r²SCAN+rVV10 gives the band of the O-H stretch of weakly hydrogen-bonded OH bonded to Si (the lower in wavenumber of 2 such; one mode per cell) at the reacting site before the step O-Hf(C5H5)2Cl* + H2O → O-Hf(C5H5)2(OH)* + HCl (earlier: HfCp2Cl2 binds at O-H and loses Cl as HCl) on α-cristobalite SiO2(101) with 4.9 single silanols per nm² (1.6 nm² cell) (remark: such values missed their lab check in r2SCAN+rVV10; rough for a hydrogen-bonded group) a band position with Morse anharmonic correction of 3466 cm⁻¹. HSE06 band edges on the r²SCAN+rVV10 line-up predicts that the Pt(111)/Pca2_1-Hf0.5Zr0.5O2(111)/Pt(111) junction in short circuit (6 cation planes thick, ordered alloy, fcc Pt strained to fit the film, abrupt single-domain model, polarization counted from cubic fluorite, with 1/2 O removed and 1/2 N added for each outermost cation at its top interface, polarized away from the top interface) (remark: this method missed its lab check) has a Schottky barrier for electrons Φ_Bn (P away from the contact) of 2.48 eV, an electron barrier height for polarization directed toward the interface of 2.73 eV, a p-type Schottky barrier with polarisation pointing away from the interface of 3.28 eV and a p-type SBH (polarization into the interface) of 3.02 eV. r²SCAN gives an In atom (bonded to 6 O; 3.21 Å from the defect) at an O vacancy holding two H (charge +2; as one H on metal and a hydroxyl; the missing O was bonded to 2 In and 1 Zn; nearest metals In at 1.8 Å, Zn at 2.5 Å, Zn at 2.7 Å, In at 2.8 Å and Zn at 3.2 Å) in a-In–Ga–Zn–O with cation ratio In:Ga:Zn = 2:1:2 (remark: such values missed their lab check, which had only other elements; a learned potential made the glass; the structure isn't a minimum in HSE06; includes a lasting rearrangement of the glass; the sign means little, as η is near 1) a QCC C_Q for In-115 of -125 MHz and a quadrupolar asymmetry of 0.93. HSE06 gives an Ir substitutional on Ge in rutile germania in P42/mnm, #136 (charge +1, spin 1, about D2h symmetry, nucleus: Ir with 6 O at 1.92 to 1.93 Å, part of the defect and with the most spin) (remark: transition-metal guests' couplings missed their lab check; much of the isotropic part may be the PAW potential's error; the PAW potential made test molecules' isotropic parts too large; the orbital term is left out, and may be large; the isotropic part lacks core polarization; in a test radical the isotropic part was over 25% off the all-electron value) an isotropic hyperfine constant a_iso of iridium-193 of -80.4 MHz. r²SCAN+rVV10 predicts that a surface Hf atom (bonded to 5 O and F, and to Cl of the adsorbate; 3.4 Å below the adsorbate-free surface's top heavy atom) beside intact adsorbed SiCl4 on amorphous HfO2 with 6.7 F atoms/nm² (θ = 0.84 nm⁻²) (remark: one small patch, and a learned potential made the glass; the surface is metastable, as it has a lower form; at best metastable, as a reacted form is lower) has a distance from Hf to its nearest bonded O neighbour of 1.95 angstrom, a largest bonded Hf–O distance of 2.48 angstrom, a bond length d(Hf-F) of 2.09 angstrom and a substrate–adsorbate bond distance d(Hf–Cl) of 3.03 angstrom. transition-state theory on PBEsol gives a single Ru adatom at an A step (with a square microfacet), with Co in every third site of its edge, of Ru(0001) (remark: the same calculation in r2SCAN+rVV10 missed its lab check on barriers; a lower route may have been missed; functionals disagree on its spin; the added element's arrangement is assumed; the prefactor is assumed, and may be tenfold off) an exchange rate per path for step descent at 25 °C of 13 s⁻¹, an exchange rate per path for step descent at 100 °C of 2600 s⁻¹, an exchange rate per path for step descent at 250 °C of 1.1e+06 s⁻¹ and an exchange rate per path for step descent at 400 °C of 3.1e+07 s⁻¹. r²SCAN gives an O atom (bonded to 1 In and 3 Zn; 2.53 Å from the defect) at an O vacancy (charge +2; the missing O was bonded to 2 In and 2 Zn; nearest metals Zn at 2.1 Å, In at 2.2 Å, In at 2.3 Å, Zn at 2.4 Å and Zn at 3.2 Å) in a-In–Ga–Zn–O with cation ratio In:Ga:Zn = 5:1:6 (remark: such values missed their lab check; a learned potential made the glass) a ¹⁷O quadrupolar coupling constant C_Q of 2.07 MHz and a quadrupolar asymmetry of 0.66. r²SCAN predicts that an In atom (bonded to 6 O; 3.64 Å from the defect) at interstitial H (charge -1; as H on metal; nearest metals In at 1.8 Å, Ga at 2.9 Å, Ga at 3.0 Å, Ga at 3.2 Å and Ga at 3.3 Å) in amorphous indium gallium oxide with an atomic In:Ga ratio of 1:1 (remark: not checked against measurements; a learned potential made the glass; usually not the lowest form at this charge; without the cell's charged background, about 0.2 eV higher per unit of positive charge; with the core hole its sign may differ) has an In 1s BE shift (initial state only) vs. mean In BE of the defect-free film of 0.21 eV and an initial-state indium 1s core-electron binding energy minus that of the same atom without the defect of 0.00 eV. r²SCAN+rVV10 predicts that the reaction Se-Se + HCl → Se-Cl + H-Se of one molecule with one Se-Se bond in As2Se3 in non-crystalline form (minimum over the sampled bonds of this type) (remark: this method missed its lab check on reaction energies; a learned potential made the glass; includes a settling of the glass itself) has a reaction energy relative to the gas-phase molecule and the pristine glass (negative = exothermic) of 0.22 eV. r²SCAN-D4/SMD//B3LYP-D4 predicts that the aqueous cleavage of the Ti-O bond of Ti(OH)3-OTi(OH)3 (a cluster model of TiO2) by HF2⁻ (6 further explicit waters, etchant at 1 mol/L, a path on which the metal first binds the new group) (remark: this method missed its lab check; includes the metal's uptake of water; the metal may hold too few waters; forms with a further bridge, which can be much lower, were left out) has a Gibbs free energy change from the separated reactants to the product complex at 25 °C of -25.2 kJ mol⁻¹. DD-r²SCAN predicts that the Au-Mn pair (Au_{Si}–Mn_{i}) in silicon (Si) (lowest-energy structure taken separately for each charge) has a relaxation volume ΔV_rel of the 0 charge state of 11.2 Å³, a biaxial strain coefficient of the defect formation energy ((001) plane, tensile positive), lowest value over all orientations, charge state 0 of -97 meV/%, a (dE_f/dε_∥)_max over orientations, (001) biaxial strain, tension positive, q = 0 of -69 meV/%, a strain derivative of the defect formation energy for uniaxial stress along [110] (tensile strain positive), charge state 0, minimum over defect orientations of -64 meV/% and a strain derivative of the defect formation energy for uniaxial stress along [110] (tensile strain positive), charge state 0, maximum over defect orientations of 0 meV/%. transition-state theory on RPBE with r²SCAN+rVV10's prefactor gives a lone Cu adatom at a square-microfaceted A step on Au(111) (remark: the same calculation in r2SCAN+rVV10 missed its lab check on barriers; only a scale, as the barrier is under 3 kT) a rate constant k(250 °C) per path for terrace hops of 2.2e+11 s⁻¹ and a rate constant k(400 °C) per path for terrace hops of 3.7e+11 s⁻¹. r²SCAN-D4//ωB97X-D3(BJ) predicts that the reactant complex of the gas-phase protolysis PtF6 + CH3C(O)OH → Pt(CH3C(O)O)F5 + HF (triplet) (remark: not checked against measurements; strong spin-orbit coupling is left out) has an enthalpy relative to the separated reactants at 298 K of -79.8 kJ mol⁻¹. transition-state theory on rev-vdW-DF2//r²SCAN+rVV10 gives the reaction O-H* + ZrCl4 → O-ZrCl3* + HCl (first ligand exchange) on hydroxylated anatase TiO2(001) with 4.7 terminal OH/nm² (surface cell area 1.28 nm²) (remark: r2SCAN+rVV10 missed its lab check on barriers) a log10 of the rate in s⁻¹ per unoccupied site for gas-phase reactant at 1 Torr crossing the barrier at 200 °C of 4.1, a log10 of the rate in s⁻¹ per unoccupied site for gas-phase reactant at 1 Torr crossing the barrier at 300 °C of 3.4, a log10 of the rate in s⁻¹ per unoccupied site for gas-phase reactant at 1 Torr crossing the barrier at 400 °C of 3.0, a log10 k (s⁻¹) for barrier crossing from the adsorbed state, 100 °C of 5.0, a log10 k (s⁻¹) for barrier crossing from the adsorbed state, 200 °C of 6.6 and a log10 k (s⁻¹) for barrier crossing from the adsorbed state, 300 °C of 7.7. r²SCAN+rVV10 predicts that tin disulfide (SnS2) in P-3m1, #164 (1T polytype, shearing of (0001) planes in the [1-100] direction, other stresses allowed to relax) (remark: the indices depend on the axes' setting, which may be turned 180° about c from the usual one) has a ΔV/V_0 at shear strain γ = 1.4% of 0.0 %, a ΔV/V_0 at shear strain γ = 3.5% of 0.2 %, a ΔV/V_0 at shear strain γ = 5.2% of 0.5 %, a ΔV/V_0 at shear strain γ = 6.1% of 0.6 %, a ΔV/V_0 at shear strain γ = 7% of 0.8 % and a ΔV/V_0 at shear strain γ = 8% of 1.0 %. RPBE on r²SCAN+rVV10 geometries predicts that a wurtzite Zn0.67Mg0.33O(0001) film sandwiched between Si-terminated CoSi2(111) electrodes under short-circuit conditions (8 cation planes thick, ordered alloy with zigzag chains of the rarer cation, fluorite-type CoSi2 strained to fit the film, single domain) (remark: the same calculation in r2SCAN+rVV10 missed its lab check; an electrode reconstructed; an interface reacted; a band edge is near the Fermi level in r2SCAN+rVV10, so carriers may spill into the film; includes any change in the interface's bonding) has an electron barrier change ΔΦ_n upon polarization switching (away from the electrode minus toward it) of -0.37 eV. r²SCAN with semicore states predicts that an O atom (bonded to 3 In at 1.99 to 2.11 Å) in amorphous In2O3 (defect-free, quenched sample 7) (remark: such values missed their lab check; a learned potential made the glass) has a ¹⁷O quadrupolar coupling constant C_Q of 5.63 MHz. ωB97M-V/SMD//B3LYP-D4 gives aqueous Si–O scission in a Si(OSiH3)3-OH cluster used to model SiO2 (H2O as the attacking species, F⁻ as the assisting anion) (1 M etchant, 3 more waters treated explicitly, associative channel) (remark: this method missed its lab check) a Gibbs free energy change from the separated reactants to the product complex at 25 °C of 21.5 kJ mol⁻¹. RPBE//rev-vdW-DF2 gives the H-transfer step from adsorbed CHCHCHCHCHO to the Pt(111) surface, CHCHCHCHCHO* → CHCHCHCHCO* + H* a forward activation barrier from the adsorbed reactant of 0.60 eV. r²SCAN with half a core hole gives an O atom (neighbours Zn at 1.91 Å (which has 4 O), In at 2.10 Å (5 O), In at 2.19 Å (6 O)) in InGaZnO4 (amorphous, low density, 4.75 g/cm³) (quenched structure 6, no defects, broadening of 1 eV, energy axis shifted so the ZnO peak matches experiment) (remark: not checked against measurements; a learned potential made the glass) an oxygen K-edge photoabsorption cross section at peak 1 of 2 of 1.19 Mb and an absolute height of the 2nd of 2 peaks in the oxygen K-edge absorption spectrum of 0.75 Mb. HSE06 on r²SCAN geometries gives an O atom (bonded to 2 In and 2 Ga; 3.09 Å from the defect) at interstitial H (charge -1; as H on metal; nearest metals Ga at 1.7 Å, Ga at 1.9 Å, In at 3.3 Å, Ga at 3.4 Å and Ga at 3.4 Å) in amorphous indium gallium oxide with an atomic In:Ga ratio of 1:2 (remark: such values missed their lab check; a learned potential made the glass; usually not the lowest form at this charge) a ¹⁷O quadrupolar coupling constant C_Q of -3.62 MHz. r²SCAN+rVV10 predicts that the reaction Zn-O + HCl → Zn-Cl + H-O of one molecule with one Zn-O bond in Zn2SiO4 in non-crystalline form (at a typical 1.95 Å Zn–O bond (attacked Zn with CN = 4 to O, leaving O bound to 1 Si + 2 Zn, angles 109° and 135° to the bond), final state) (remark: a learned potential made the glass; other bonds change too; the molecule falls apart with no barrier) has a Zn–O distance (attacked atom to leaving atom) of 2.92 angstrom, an interatomic distance from the attacked Zn center to the Cl of the reacting molecule of 2.35 angstrom, an internuclear distance r from the transferred H to the Cl of the attacking molecule of 2.68 angstrom and a distance between the leaving O and the transferred H of 1.00 angstrom. PBEsol on r²SCAN geometries predicts that an added Rh atom in a-TiSi2O6 (in the 0 charge state, mean over the most stable site of each cell) (remark: not checked against measurements; a learned potential made the glass) has a solution energy referenced to bulk Rh of 2.99 eV and a solution energy (atomic Rh reference) of -3.68 eV. r²SCAN with HSE06 band edges gives Pd on Ti's site in tetragonal BaTiO3 in P4mm (in the growth that favours it most, with chemical potentials relative to the elements of -0.08 eV for Pd and -8.63 eV for Ti) (remark: the perfect host is probably unstable at 0 K; not converged with the cell's size; a lower state may be missing; the defect may not keep this charge in a larger cell; not checked against measurements) a defect formation energy at the valence band maximum (q = -4) of 11.04 eV. ωB97X-D3(BJ) gives gaseous Pt(CH3CH(CH3)O)(CH3)(cod) (cod: 1,5-cyclooctadiene) a permanent electric dipole moment (μ) of 4.15 D. optB88-vdW//rev-vdW-DF2 predicts that Rh(cyclo[CCH2CH2CHCHCH2CH2CH]) adsorbed on Rh(211) precovered with 15.0 O per nm² (1.07 nm² cell) (remark: the same calculation in rev-vdW-DF2 missed its lab check on clean surfaces; the surface itself rearranges; the search may have missed a lower arrangement of the layer) has an E_f [reference phases: Rh(s), CH4(g), H2(g)] of 7.30 eV. HSE06 gives Ga_Hf defect near the interface between amorphous HfO2 and the amorphous InGaZnO4 beneath it (0.6 Å from interface 2 in a-HfO2, coordinated by 8 O) (remark: one site in one model; a metastable level; involves a charge at which the stack's own anions bond to each other; this method missed its lab check; includes rebonding) a total mass-weighted displacement, +1/0 of 8.9 amu^½ Å. optB88-vdW//rev-vdW-DF2 predicts that CoH(PF3)4 on the Si-terminated (111) surface of CoSi2 precovered with 4.7 I/nm² (1.49 nm² surface supercell) (remark: the same calculation in rev-vdW-DF2 missed its lab check on clean surfaces) has an adsorption energy (negative values indicate binding) of -0.69 eV and a coverage-induced change in adsorption energy from the clean surface (positive if weaker) of 0.06 eV. BEEF-vdW on rev-vdW-DF2 geometries predicts that an ordered monolayer of the carboxylic acid C12H25NO2 (R-COOH → RCOO* + H*, R = 11-aminoundecyl, H* on a surface anion) on bare (111) surface of Cu2O (molecular coverage 3.23 nm⁻², 1 per periodic cell) (remark: not checked against measurements; a non-stoichiometric surface may be more stable; protons moved, so the layer isn't quite the equation's product; includes a rearrangement of the surface) has a reaction energy per molecule relative to the uncoated surface and gas-phase molecules (negative = favorable) of -2.12 eV. r²SCAN predicts that O migration by the interstitial mechanism in VSi2 in P6222 (at the highest saddle for diffusion within the (001) plane, O next to 1 Si and 2 V) has a d_min(O-Si) of 1.65 angstrom, a d_min(O-V) of 1.91 angstrom, an O offset from the nearest ideal Si position of 1.25 angstrom and an O jump distance of 1.14 angstrom. RPBE on r²SCAN+rVV10 geometries gives a wurtzite Zn0.67Mg0.33O(0001) film sandwiched between Ir-terminated IrAl(001) electrodes under short-circuit conditions (8 cation layers thick, ordered alloy with zigzag minority-cation chains, CsCl-type IrAl strained to match the film, abrupt interfaces, single domain) (remark: the same calculation in r2SCAN+rVV10 missed its lab check; the electrode is strained by up to 6.2%; a band edge is near the Fermi level in r2SCAN+rVV10, so carriers may spill into the film; includes any change in the interface's bonding) an electron barrier change ΔΦ_n upon polarization switching (away from the electrode minus toward it) of -0.75 eV. r²SCAN predicts that one I atom captured by the N monovacancy in dititanium nitride (Ti2N) in P42/mnm, #136 (I (8 Ti, 3 N neighbours), host Ti moved off lattice sites, vacancy formation included, I vs. HI minus released H2, N vs. elemental N) (remark: not checked against measurements) has a solution energy without ZPE correction of 10.22 eV and a solution energy E_sol including zero-point energy of 10.25 eV.